Computed values

crystal & symmetry & case & functional & remark & result & measured \\
\hline
K₃LuB₂O₆ & Pnnm, #58 & - & r2SCAN & - & net spin moment 0.00 μB/atom & - \\
Li2Rh2Se3S & P3m1 & temperature: 300, bands: hse06, carriers: holes, doping: 19 & r²SCAN's bands fitted to HSE06's (with spin-orbit coupling) & - & HSE06+SOC band gap of the bands used 1.44 eV & - \\
Pt₂CaB & P6₂22, #180 & - & r2SCAN & - & E_f -0.88 eV per atom & - \\
Ni₃Ta₂Se₈ & Pbam, #55 & - & r²SCAN with independent particles and HSE06's gap & - & maximum theoretical power conversion efficiency (PCE) of a solar absorber layer 100 nm thick 18.5 % & - \\
VMnOs2 & Fm-3m & - & r2SCAN & - & calculated bandgap energy 0.00 eV & - \\
Cu₂CsI₃ & Cmcm, #63 & - & r2SCAN & - & high-frequency dielectric constant 4.20 & - \\
Mg₃CaTe₄ & R3̄m, #166 & - & HSE06 & - & calculated bandgap energy 2.19 eV & - \\
NbI₂Cl₃ & P2₁, #4 & - & a switching path (energies and Berry phases in r²SCAN+rVV10) & - & intrinsic coercive field 28.9 MV/cm & - \\
MgSc & Fd3̄m, #227 & - & r2SCAN & the magnetic order is undecided & net spin moment 0.00 μB/atom & - \\
TlPd₅Se & P4/mmm, #123 & - & r2SCAN & - & mass density 11.47 g/cm3; signed distance to the hull of all other phases (positive above) 3 meV atom⁻¹; cohesion energy 3.85 eV per atom; DOS at the Fermi level 0.45 per eV per atom & - \\
Pb2ThSe4 & I-42d & - & r²SCAN+rVV10 & - & E_f -1.20 eV per atom & - \\
OsV₁₄Sb & Pm3̄m, #221 & - & PBEsol & - & E_f -0.12 eV per atom & - \\
CoNa₂H₅ & P4/mmm, #123 & - & r2SCAN & - & V/N 10.2 Å³ per atom & - \\
CaIrSi3 & I4mm & - & r2SCAN & - & E_f -0.67 eV per atom & - \\
Fr₂GeF₆ & Fm3̄m, #225 & - & HSE06 & - & E_f -2.85 eV per atom & - \\
Y2PBr2 & R-3m & - & r²SCAN+rVV10, from the optical spectrum & - & ωp,intra 3.37 eV & - \\
strontium zinc oxysulfide (SrZnOS) & P6₃mc, #186 & - & r2SCAN & without LO-TO splitting & highest-frequency Γ mode without LO–TO splitting 618 1/cm & - \\
SnTiO₄ & C2/m, #12 & - & HSE06 & - & calculated bandgap energy 4.66 eV & - \\
WMg₂Te₂Cl₄ & P3m1, #156 & - & r²SCAN+rVV10 with independent particles and HSE06's gap, at long wavelengths & - & independent-particle birefringence Δn in the long-wavelength limit 0.544; long-wavelength refractive index (IPA) 2.63 & - \\
Cd₄Ca₃ & I4/mmm, #139 & - & PBE & - & E_f -0.34 eV per atom & - \\
AlPdY₂ & Fm3̄m, #225 & - & PBEsol & - & E_f -0.58 eV per atom & - \\
wurtzite magnesium sulphide & - & - & r2SCAN & - & mass density 2.06 g/cm3; signed distance to the hull of all other phases (positive above) 22 meV atom⁻¹; cohesion energy 3.99 eV per atom & MgS (Fm-3m): density = 2.68 g/cm³ (pycnometry), cohesive energy = 739 kJ/mol, or 3.83 eV per atom (heats of formation) \\
ScGaO2(OH)2 & Pm & - & r²SCAN+rVV10 & - & calculated lowest direct bandgap 4.70 eV & - \\
CaBr₂O₄ & C2/m, #12 & gap: HSE06, wavelength: 589, thickness: 500 & an independent-particle absorption spectrum (r²SCAN, shifted to HSE06's gap) & - & Abbe number Vd 13.7 & - \\
TiSiS & P4/nmm, #129 & compare: mixture & PBEsol against the same mixture & - & PBEsol decomposition energy ΔE_decomp (compound minus competing-phase mixture) -2 meV atom⁻¹ & - \\
Pd₂Mg₂Sr & I4/mmm, #139 & - & r2SCAN & - & solar absorptivity of a planar surface 32 %; plasmonic figure of merit −ε′/ε″ at 633 nm 1.04; 633 nm reflectivity 70 %; luminous transmittance in daylight (10 nm film) 40 %; difference in %R between polarizations (λ = 633 nm) 3 points; median-to-maximum ratio of the plasma frequencies along the three principal axes 0.90 & - \\
Rh₂Ca₂NaH₉ & P3̄m1, #164 & - & PBEsol & - & net spin moment 0.00 μB/atom & - \\
tin(II) sulfide (SnS) & Ama2, #40 & - & vdW-DF3-opt2 & - & E_f -0.53 eV per atom & SnS (Pnma): formation enthalpy = -100 kJ/mol (298 K) \\
Be₂CuPt & I4/mmm, #139 & - & PBEsol & - & E_f -0.46 eV per atom & - \\
thallium(I) triiodide (TlI₃) & R3̄m, #166 & element: Tl & PBEsol, harmonic & - & lowest non-acoustic phonon frequency at Γ using the PBEsol functional (negative values denote imaginary modes) -20 1/cm; PBEsol maximum zone-center phonon frequency without the nonanalytic term 135 1/cm; lowest phonon frequency at cell-doubling q-points (PBEsol, negative if imaginary) -17 1/cm; most negative phonon frequency (PBEsol, 0 if no imaginary modes) -20 1/cm; ω_max (PBEsol phonons) 167 1/cm & - \\
LiAlO2 & P4/nmm & - & r²SCAN+rVV10 & - & mass density 2.70 g/cm3; signed distance to the hull of all other phases (positive above) 159 meV atom⁻¹; cohesion energy 5.62 eV per atom & LiAlO2 (γ, P41212): density = 2.615 g/cm³ \\
Al₄W & Cm, #8 & - & r2SCAN & - & lowest plasma frequency ωp along any direction 1.32 eV; plasma frequency maximized over polarization directions 3.02 eV; r.m.s. velocity on the Fermi surface 3.03 10⁵ m/s; resistivity × mean free path (ρλ) 34.5 10⁻¹⁶ Ω m²; resistivity–mean free path product along the most favorable axis 20.3 10⁻¹⁶ Ω m²; resistivity scaling figure of merit ρ0 × λ (worst axis) 73.9 10⁻¹⁶ Ω m² & - \\